- tetragonal scheelite bismuth vanadate, (001) slab, d_slab = 11.6 Å: DFT-PBEsol ⟨dNN⟩ 1.822 Å, film thickness t from the outermost nuclear positions 10.40 Å, shortest interatomic distance 1.667 Å
- chalcopyrite silver indium sulfide (I4̄2d), (110) slab, d_slab = 6.3 Å: DFT-r2SCAN ⟨dNN⟩ 2.432 Å, film thickness t from the outermost nuclear positions 4.819 Å, shortest interatomic distance 2.372 Å
- HfSSe (P3m1), isolated sheet, 1 ML: PBE+D3(BJ) ⟨dNN⟩ 2.589 Å, height difference Δz between the highest and lowest atoms 3.041 Å, lattice parameter a 3.673 Å
- MgZnO2 (P3m1), (11-20) surface, 4.9 Å film: DFT-PBEsol ⟨dNN⟩ 1.906 Å, film thickness t from the outermost nuclear positions 3.295 Å, shortest interatomic distance 1.865 Å
- TiAu₄ (I4/m), (110) slab, d_slab = 4.6 Å: DFT-r2SCAN ⟨dNN⟩ 2.724 Å, film thickness t from the outermost nuclear positions 3.383 Å, shortest interatomic distance 2.710 Å
- 1T''-niobium ditelluride, (010) slab, d_slab = 3.6 Å: DFT-PBEsol ⟨dNN⟩ 2.671 Å, film thickness t from the outermost nuclear positions 2.743 Å, shortest interatomic distance 2.671 Å
- orthorhombic nickel germanide (Pnma), (001) slab, d_slab = 11.5 Å: DFT-PBEsol ⟨dNN⟩ 2.331 Å, film thickness t from the outermost nuclear positions 10.28 Å, shortest interatomic distance 2.316 Å
- indium phosphide, (110)-oriented slab, thickness of about 12 Å, with substitution of the outermost P by N: DFT (LDA) ⟨dNN⟩ 2.327 Å, height difference Δz between the highest and lowest atoms 9.282 Å, separation between a replacement atom and the closest atom in the rest of the thin film 2.118 Å
- Mg₆SeTe₅ (P3̄m1), (101̄0) slab, d_slab = 3.6 Å: DFT-PBEsol ⟨dNN⟩ 2.655 Å, film thickness t from the outermost nuclear positions 3.609 Å, shortest interatomic distance 2.592 Å
- Y₂Sc₃AlN₆ (C2/m), (010) slab, d_slab = 9.7 Å: DFT-PBE ⟨dNN⟩ 2.099 Å, film thickness t from the outermost nuclear positions 8.158 Å, shortest interatomic distance 1.965 Å
- wurtzite-derived zinc silicon nitride, (100) slab, d_slab = 7.9 Å: DFT-PBE ⟨dNN⟩ 1.757 Å, film thickness t from the outermost nuclear positions 6.419 Å, shortest interatomic distance 1.651 Å
- Hf2CO (R-3m), (10-10) surface, 3.7 Å film: DFT-PBEsol ⟨dNN⟩ 2.092 Å, film thickness t from the outermost nuclear positions 3.845 Å, shortest interatomic distance 1.988 Å
- RuNiAl₃ (I4mm), (110) slab, d_slab = 4.4 Å: DFT-PBE ⟨dNN⟩ 2.479 Å, film thickness t from the outermost nuclear positions 2.362 Å, shortest interatomic distance 2.445 Å
- D024 TiPd₃, (0001) slab, d_slab = 6.8 Å: DFT-PBE ⟨dNN⟩ 2.674 Å, film thickness t from the outermost nuclear positions 4.514 Å, shortest interatomic distance 2.610 Å
- Hf3TiC2N2 (P4mm), (110) surface, 6.8 Å film: DFT-PBE ⟨dNN⟩ 2.178 Å, film thickness t from the outermost nuclear positions 4.738 Å, shortest interatomic distance 2.020 Å
- TiO (P-62m), (10-10) surface, 7.1 Å film: DFT (LDA) ⟨dNN⟩ 1.991 Å, film thickness t from the outermost nuclear positions 5.267 Å, shortest interatomic distance 1.961 Å
- body-centered cubic tantalum, (110) slab, d_slab = 13.9 Å: DFT-PBEsol ⟨dNN⟩ 2.789 Å, film thickness t from the outermost nuclear positions 11.40 Å, shortest interatomic distance 2.763 Å
- TaNbN (P3m1), (112̄0) slab, d_slab = 6.2 Å: DFT-PBEsol ⟨dNN⟩ 2.075 Å, film thickness t from the outermost nuclear positions 4.611 Å, shortest interatomic distance 2.019 Å
- AlNbN₂ (R3̄m), (112̄0) slab, d_slab = 4.3 Å: DFT (LDA) ⟨dNN⟩ 2.028 Å, film thickness t from the outermost nuclear positions 2.836 Å, shortest interatomic distance 1.961 Å
- B27 titanium monosilicide, (100) slab, d_slab = 9.8 Å: DFT-PBE ⟨dNN⟩ 2.463 Å, film thickness t from the outermost nuclear positions 8.153 Å, shortest interatomic distance 2.385 Å
- tetragonal magnesium fluoride, (100) slab, d_slab = 11.6 Å: DFT-PBEsol ⟨dNN⟩ 1.957 Å, film thickness t from the outermost nuclear positions 11.25 Å, shortest interatomic distance 1.904 Å
- B1 yttrium antimonide, (001) slab, d_slab = 12.2 Å: DFT-PBEsol ⟨dNN⟩ 3.021 Å, film thickness t from the outermost nuclear positions 9.436 Å, shortest interatomic distance 2.979 Å
- cobalt, (001)-oriented slab, thickness of about 14 Å, with substitution of the outermost Co by Rh: DFT-PBEsol ⟨dNN⟩ 2.450 Å, height difference Δz between the highest and lowest atoms 12.42 Å, separation between a replacement atom and the closest atom in the rest of the thin film 2.560 Å
- Al5NP4 (Imm2), (100) surface, 3.7 Å film: DFT-PBE ⟨dNN⟩ 2.109 Å, film thickness t from the outermost nuclear positions 3.126 Å, shortest interatomic distance 1.810 Å
- Au (Fm-3m), (110) surface, 13.0 Å film: DFT-PBEsol ⟨dNN⟩ 2.820 Å, film thickness t from the outermost nuclear positions 11.31 Å, shortest interatomic distance 2.798 Å
- CdMnS2 (R3m), (11-20) surface, 6.1 Å film: DFT-PBE (remark: not the ground state) ⟨dNN⟩ 2.395 Å, film thickness t from the outermost nuclear positions 4.447 Å, shortest interatomic distance 2.327 Å
- Cs₂LiCl₃ (Cmcm), (110) slab, d_slab = 8.4 Å: DFT-PBE ⟨dNN⟩ 2.675 Å, film thickness t from the outermost nuclear positions 7.667 Å, shortest interatomic distance 2.276 Å
- K₂Au₃ (Immm), (100) slab, d_slab = 7.3 Å: DFT-r2SCAN ⟨dNN⟩ 2.964 Å, film thickness t from the outermost nuclear positions 5.599 Å, shortest interatomic distance 2.655 Å
- Pt6STe5 (Cm), (010) surface, 11.7 Å film: DFT-PBEsol ⟨dNN⟩ 2.470 Å, film thickness t from the outermost nuclear positions 11.11 Å, shortest interatomic distance 2.288 Å
- TiMo (C2/m), (110) slab, d_slab = 3.9 Å: DFT (LDA) ⟨dNN⟩ 2.397 Å, film thickness t from the outermost nuclear positions 2.492 Å, shortest interatomic distance 2.381 Å
- lanthanum orthoantimonate (Pbcn), (010) slab, d_slab = 12.9 Å: DFT-PBEsol ⟨dNN⟩ 2.031 Å, film thickness t from the outermost nuclear positions 10.89 Å, shortest interatomic distance 1.925 Å
- PbGeCTe (P3m1), sheet, 1 layer: rev-vdW-DF2 ⟨dNN⟩ 2.280 Å, height difference Δz between the highest and lowest atoms 5.688 Å, lattice parameter a 3.313 Å